With GFN1-xTB (tight binding), we obtain for Ge₅Si₃ [Cm] a lowest optical phonon at the zone centre (negative if imaginary) of 58.82 cm⁻¹.
With rVV10, we obtain for Pt3SSe2Te3 [P3m1] (+2% uniaxial strain along [1-100]) a lowest optical phonon at the zone centre (negative if imaginary) of 26.72 cm⁻¹.
With DFT-LDA, we obtain for SnPb3S3Se [R3m] a lowest optical phonon at the zone centre (negative if imaginary) of 32.49 cm⁻¹.
With GAM, we obtain for O₃PtSr [Cmcm] a lowest optical phonon at the zone centre (negative if imaginary) of 98.09 cm⁻¹.
With PBE0-1/3, we obtain for Cd3ZnTe4 [Amm2] (+3% uniaxial strain along [100], other dimensions held) a lowest optical phonon at the zone centre (negative if imaginary) of 34.37 cm⁻¹.
Calculations on AuS₂Sb [Cm] with PET-MAD-S 1.6+D3(BJ) (machine-learned potential) yield a lowest optical phonon at the zone centre (negative if imaginary) of 67.04 cm⁻¹.
Calculations on AuIrPtTi [Pmmm] (in the TiIrPtNi lattice) with r2SCAN meta-GGA yield a lowest optical phonon at the zone centre (negative if imaginary) of 134.8 cm⁻¹.
With HSE06 hybrid DFT, we obtain for Rb4SnP2 [R-3m] a lowest optical phonon at the zone centre (negative if imaginary) of -237.3 cm⁻¹.
Calculations on AlGaN₂ [Pmmn] with DFT (PBEsol) yield a lowest optical phonon at the zone centre (negative if imaginary) of 151.6 cm⁻¹, a mean lattice thermal conductivity at 300 K of 16.91 W/(m K) and a mean lattice thermal conductivity at 300 K with a single isotope of each element of 17.01 W/(m K).
With r2SCAN meta-GGA, we obtain for Al3NP2 [P63mc] (at 5 GPa) a lowest optical phonon at the zone centre (negative if imaginary) of 60.04 cm⁻¹.
Calculations on In2Al2P3Sb [R3m] with DFT-LDA yield a lowest optical phonon at the zone centre (negative if imaginary) of 42.75 cm⁻¹.
Calculations on CuIrMg₄ [I422] (P = 7.5 GPa) with DFT (PBEsol) yield a lowest optical phonon at the zone centre (negative if imaginary) of 124.4 cm⁻¹.
Calculations on LaPtZn [P63/mmc] with DFT (PBEsol) yield a lowest optical phonon at the zone centre (negative if imaginary) of 62.04 cm⁻¹.
With DFT (PBEsol), we obtain for Pb₂SSe₂Sn₂Te [Cm] ((001) biaxial strain, ε = +2%) (remark: doubtful: differences from other cells or methods may come from unequal k-meshes, smearings or other settings) a lowest optical phonon at the zone centre (negative if imaginary) of -47.53 cm⁻¹.
With PET-OMat-S (machine-learned potential), we obtain for Ag₂Br₂HgI₂ [P1] a lowest optical phonon at the zone centre (negative if imaginary) of 26.00 cm⁻¹.
With MACE-MPA-0 (machine-learned potential), we obtain for Bi₂CaHfO₆ [R3] ((0001) biaxial strain, ε = -2.4%) a lowest optical phonon at the zone centre (negative if imaginary) of 74.95 cm⁻¹.